Y2TaPt9 (P4/mmm), neutral V(Pt) defect (site 2 of 4), 24 atoms per supercell, pure elements as reference
functional: DFT-HSE06
remark: doubtful: it includes the strain energy of another functional's geometry
formation energy: 1.67 eV